DFT results

triclinic C<sub>15</sub>H<sub>10</sub>ClNO (space group P-1); r²SCAN+rVV10; m<sub>e</sub>* 5.80 m0
Sr3Mn2O6 (space group I4/mmm); r²SCAN+U; mean atoms-in-molecules (AIM) basin volume for Sr 16.0 Å^3; mean atoms-in-molecules (AIM) basin volume for Mn 9.2 Å^3; mean atoms-in-molecules (AIM) basin volume for O 13.6 Å^3
Cs2RbTl3Br6 (space group C2/m); r²SCAN+rVV10 shifted to the HSE06 gap; refractive index at 37° from [001] at a wavelength of 589 nm 1.90; refractive index n along [010] at λ = 589 nm 1.92; refractive index for 589 nm light polarised at an angle of 50° to the a-axis 1.93
hexagonal BaCuZn (space group P-6m2); DFT-r2SCAN; small-sphere absorption in water over the 400–700 nm range 33 μm²/μm³; small-sphere absorption in water over the 700–1350 nm range 5.6 μm²/μm³
monoclinic Cu<sub>2</sub>HgSiTe<sub>3</sub>Se (space group Cm); r²SCAN+rVV10 shifted to the HSE06 gap; n(0) 3.35; high-frequency dielectric constant ε<sub>∞</sub> 11.2; refractive index at 589 nm 3.87; long-wavelength birefringence 0.169; birefringence Δn at 589 nm 0.314; absorption threshold for vertical transitions at α = 1 μm⁻¹ 0.91 eV
rhombohedral Ru<sub>3</sub>PtAl<sub>4</sub> (space group R-3m); DFT-r2SCAN; density of states at the Fermi level 0.27 per eV per atom
Au4In2AlSn3 (space group P3m1); DFT-r2SCAN; shear modulus of elasticity 19.3 GPa; Young's modulus of elasticity 53.5 GPa; transverse contraction ratio 0.39; mass density 10.2 g/cc; bulk modulus of elasticity 79.7 GPa; universal anisotropic index 0.58
K2AgPdF6 (space group Fm-3m); DFT-r2SCAN; closest Pd–F contact distance 2.06 Å; closest Ag–F contact distance 2.24 Å; closest K–F contact distance 3.04 Å
C-type VP3O9 (space group Cc); r²SCAN+U; valence band edge splitting ΔE<sub>v</sub> between spin channels 1.97 eV; spin splitting between the conduction band edges 1.24 eV
tetragonal Y<sub>5</sub>Au<sub>2</sub>Sb (space group I4/mcm); DFT-r2SCAN; bandwidth of hyperbolic dispersion 0.00 eV; average interband dielectric loss factor ε″ over the 800–2500 nm band 34
orthorhombic SrCoSn<sub>2</sub> (space group Cmcm); DFT-r2SCAN; total magnetic moment per atom 0.00 μB/atom
orthorhombic YPd<sub>2</sub>Ga (space group Pnma); DFT-r2SCAN; closest Pd–Ga contact distance 2.53 Å; closest Y–Ga contact distance 2.98 Å
orthorhombic Mg<sub>6</sub>NiIn<sub>3</sub> (space group Pnnm); DFT-r2SCAN; small-sphere absorption in water over the 400–700 nm range 9.5 μm²/μm³; small-sphere absorption in water over the 700–1350 nm range 2.5 μm²/μm³
triclinic GaC<sub>5</sub>NH<sub>5</sub>I<sub>3</sub> (space group P-1); r²SCAN+rVV10; mean Bader charge on nitrogen atoms -1.40 e; mean Bader charge on hydrogen atoms 0.10 e; mean Bader charge on gallium atoms 1.21 e; mean Bader charge on carbon atoms 0.20 e; mean Bader charge on iodine atoms -0.43 e
tetragonal LaY<sub>2</sub>SnN (space group P4/mmm); DFT-r2SCAN; shear modulus of elasticity 50.8 GPa; Young's modulus of elasticity 127 GPa; transverse contraction ratio 0.25; mass density 6.29 g/cc; bulk modulus of elasticity 85.7 GPa; universal anisotropic index 0.25
hexagonal TmAl<sub>3</sub>C<sub>3</sub> (space group P6<sub>3</sub>/mmc); DFT-r2SCAN (remark: 4f levels left out); energy above the convex hull 0.0 meV atom⁻¹; mass density 5.55 g/cc
triclinic Li<sub>2</sub>Ca<sub>2</sub>P<sub>6</sub>O<sub>18</sub>·8H<sub>2</sub>O (space group P-1); DFT-r2SCAN; elastic stiffness constant C<sub>44</sub> 21.3 GPa; elastic stiffness constant C<sub>55</sub> 19.9 GPa; elastic stiffness constant C<sub>66</sub> 17.8 GPa; elastic stiffness constant C<sub>14</sub> 5.0 GPa; elastic stiffness constant C<sub>15</sub> -1.6 GPa; elastic stiffness constant C<sub>16</sub> -0.8 GPa
AuGa2Se4 (space group P-42m); r²SCAN+rVV10; unscreened Drude plasma frequency ħω_p 2.66 eV; lowest principal unscreened plasma frequency 1.22 eV; lowest plasmon energy 16.26 eV; solar absorptance at zero transmittance 72 %; daylight transmission at 10 nm thickness 73 %; bandwidth of hyperbolic dispersion 0.43 eV
orthorhombic Sn(SCN)F (space group Pnma); r²SCAN+rVV10; number of electrons in occupied 2p states per N atom 3.7; centroid of the occupied N 2p PDOS (E<sub>VBM</sub> = 0) -4.29 eV; number of electrons in occupied 3p states per S atom 4.2; centroid of the occupied S 3p PDOS (E<sub>VBM</sub> = 0) -2.72 eV; number of electrons in occupied 2p states per F atom 5.6; centroid of the occupied F 2p PDOS (E<sub>VBM</sub> = 0) -5.06 eV
orthorhombic HfCoNiPt (space group Pmmm); DFT-r2SCAN; DOS at the Fermi level (SOC included) 0.31 per eV per atom; binding energy per atom relative to free atoms (SOC included) 5.71 eV per atom
tetragonal MnFe<sub>2</sub>CuN (space group P4/mmm); DFT-r2SCAN; unscreened Drude plasma frequency ħω_p 3.21 eV; lowest principal unscreened plasma frequency 3.00 eV; lowest plasmon energy 12.39 eV; solar absorptance at zero transmittance 50 %; daylight transmission at 10 nm thickness 28 %; bandwidth of hyperbolic dispersion 0.00 eV
tetragonal Nb<sub>2</sub>CuGa (space group P4/mmm); DFT-r2SCAN; 450 nm reflectance 54 %; 550 nm reflectance 50 %; 633 nm reflectance 53 %; 650 nm reflectance 53 %
tetragonal Sr<sub>2</sub>PdZn<sub>3</sub>Ga<sub>4</sub> (space group P-4m2); DFT-r2SCAN; small-sphere absorption in water over the 400–700 nm range 22 μm²/μm³; small-sphere absorption in water over the 700–1350 nm range 4.3 μm²/μm³
orthorhombic Sn<sub>3</sub>B<sub>3</sub>O<sub>7</sub>F (space group Pna2<sub>1</sub>); DFT-r2SCAN; V<sub>zz</sub>(F) 9.40 ×10²¹ V/m²; electric field gradient asymmetry η at the fluorine nucleus 0.32